NbS (niobium(II) sulfide) (#187), Fe substituting for Nb (FeNb), 5.56% Fe by GFN1-xTB (tight binding) (remark: doubtful: it relaxed to a cell whose proportions differ from the given one's by over 8%) -> density of states within about 0.4 eV of the Fermi energy 1.670 states/eV per atom
ordered Hf0.6Ti0.4S2 (#12), freestanding sheet, 1 layer by rVV10 -> E_vac − E_CBM 5.77 eV
La6CO5 (#12), neutral O-site vacancy (VO) (site 3 of 3), 36-atom cell by DFT-HSE06 -> density of states within about 0.4 eV of the Fermi energy 0.322 states/eV per atom
Y4CoNi2Ga (Pmm2) by WC (remark: doubtful: it includes the strain energy of another functional's geometry) -> heat of formation -0.40 eV/atom